Simulation summary

r2SCAN+U run on KMnScF₆ [P-31c] finished: effective density of states for holes at room temperature = 2.2e+21 cm⁻³, separation of the two highest valence bands in the VBM spin channel = 0.00 eV
r2SCAN+U run on Cd₂UF₈ [I-42m] finished: effective density of states for holes at room temperature = 8.6e+20 cm⁻³, separation of the two highest valence bands in the VBM spin channel = 0.18 eV
r²SCAN run on Ba₂SrReO₆ [R-3] finished: effective density of states for holes at room temperature = 5.6e+20 cm⁻³, separation of the two highest valence bands in the VBM spin channel = 2.58 eV, ΔE to VB top of opposite spin = 2.58 eV
r2SCAN+rVV10 run on CsNpTe2 [P63/mmc] finished: effective density of states for holes at room temperature = 1e+19 cm⁻³, separation of the two highest valence bands in the VBM spin channel = 0.00 eV, ΔE to VB top of opposite spin = 1.15 eV
r2SCAN+U+rVV10 run on C4H10CoKN2O7 [P2/c] finished: effective density of states for holes at room temperature = 3.2e+20 cm⁻³, energy separation ΔE to the next valence band = 0.00 eV
r²SCAN run on Sr₂NpPuO₆ [P2₁/c] finished: effective density of states for holes at room temperature = 9.6e+19 cm⁻³, separation of the two highest valence bands in the VBM spin channel = 0.00 eV, ΔE to VB top of opposite spin = 2.37 eV
r²SCAN run on Na3PdCr2Se6 [C2/m] finished: effective density of states for holes at room temperature = 5.1e+19 cm⁻³, separation of the two highest valence bands in the VBM spin channel = 0.93 eV, ΔE to VB top of opposite spin = 0.52 eV
r2SCAN+rVV10 run on Cs₂U₃Se₈ [C2/m] finished: effective density of states for holes at room temperature = 1.2e+20 cm⁻³, separation of the two highest valence bands in the VBM spin channel = 0.46 eV, ΔE to VB top of opposite spin = 0.76 eV
r2SCAN+U run on Na₃TiCl₆ [P2₁/c] finished: effective density of states for holes at room temperature = 5.7e+20 cm⁻³, separation of the two highest valence bands in the VBM spin channel = 0.00 eV, ΔE to VB top of opposite spin = 1.73 eV
r²SCAN run on Tl₂InPu₃O₁₂ [C2] finished: effective density of states for holes at room temperature = 3e+20 cm⁻³, separation of the two highest valence bands in the VBM spin channel = 0.02 eV, ΔE to VB top of opposite spin = 0.73 eV
r²SCAN run on AlCr₅Se₈ [F-43m] finished: effective density of states for holes at room temperature = 1.9e+20 cm⁻³, separation of the two highest valence bands in the VBM spin channel = 0.00 eV, ΔE to VB top of opposite spin = 1.03 eV
r2SCAN+U run on LiCrGe₂O₆ pyroxene finished: effective density of states for holes at room temperature = 3.6e+20 cm⁻³, separation of the two highest valence bands in the VBM spin channel = 0.00 eV, ΔE to VB top of opposite spin = 0.98 eV
r2SCAN+U run on Mn₄(PO₄)₃ [Cc] finished: effective density of states for holes at room temperature = 4.1e+20 cm⁻³, separation of the two highest valence bands in the VBM spin channel = 0.00 eV, ΔE to VB top of opposite spin = 1.14 eV
r²SCAN run on Tl₂BiU₃O₁₂ [R-3m] finished: effective density of states for holes at room temperature = 7e+20 cm⁻³, separation of the two highest valence bands in the VBM spin channel = 0.96 eV, ΔE to VB top of opposite spin = 0.94 eV
r2SCAN+rVV10 run on TlPuSn₂Br₈ [P2/m] finished: effective density of states for holes at room temperature = 6.6e+20 cm⁻³, separation of the two highest valence bands in the VBM spin channel = 0.00 eV, ΔE to VB top of opposite spin = 0.47 eV
r2SCAN+U run on U₂Cm₃O₁₀ [Cm] finished: effective density of states for holes at room temperature = 5.8e+19 cm⁻³, separation of the two highest valence bands in the VBM spin channel = 0.41 eV, ΔE to VB top of opposite spin = 0.25 eV
r²SCAN run on CuSc₂(P₂O₇)₂ [P2₁/c] finished: effective density of states for holes at room temperature = 1.8e+20 cm⁻³, separation of the two highest valence bands in the VBM spin channel = 0.00 eV, ΔE to VB top of opposite spin = 0.26 eV
r²SCAN run on Ba2Ag2F7 [C2/m] finished: effective density of states for holes at room temperature = 2.4e+20 cm⁻³, separation of the two highest valence bands in the VBM spin channel = 0.48 eV, ΔE to VB top of opposite spin = 0.25 eV
r2SCAN+U run on strontium hexaferrite (SrFe₁₂O₁₉) finished: effective density of states for holes at room temperature = 1.7e+20 cm⁻³, separation of the two highest valence bands in the VBM spin channel = 0.00 eV, ΔE to VB top of opposite spin = 0.30 eV
r2SCAN+U run on Bi₂₅FeO₃₉ [P1] finished: effective density of states for holes at room temperature = 8.4e+19 cm⁻³, separation of the two highest valence bands in the VBM spin channel = 0.00 eV, ΔE to VB top of opposite spin = 0.04 eV
r²SCAN run on LiCu(SO₄)(OH) [P2₁/m] finished: effective density of states for holes at room temperature = 6.5e+20 cm⁻³, separation of the two highest valence bands in the VBM spin channel = 0.10 eV, ΔE to VB top of opposite spin = 0.01 eV
r2SCAN+U run on FeSn₃(PO₄)₆ [R3] finished: effective density of states for holes at room temperature = 1.5e+21 cm⁻³, separation of the two highest valence bands in the VBM spin channel = 0.00 eV, ΔE to VB top of opposite spin = 0.05 eV
r2SCAN+U run on KTl2VF6 [P21/c] finished: effective density of states for holes at room temperature = 1.1e+21 cm⁻³, separation of the two highest valence bands in the VBM spin channel = 0.00 eV, ΔE to VB top of opposite spin = 2.30 eV
r2SCAN+U run on Cs₂CoTeO₆ [C2/m] finished: effective density of states for holes at room temperature = 3.2e+20 cm⁻³, separation of the two highest valence bands in the VBM spin channel = 0.33 eV, ΔE to VB top of opposite spin = 0.05 eV